First-principles data

r2SCAN gives a neutral vacant O site in BeCsO4V (#216) (O-rich) a formation energy of 5.6 eV.

r2SCAN predicts that a neutral vacant N site in N2ScY (#227) (N-rich) has a formation energy of 2.6 eV.

r2SCAN gives a neutral vacant O site in Ba8Bi5Mg3O24 (#221) (O-rich) a formation energy of -0.1 eV.

r2SCAN predicts that a neutral vacant O site in GaGd3O6 (#36) (O-rich) has a formation energy of 5.0 eV.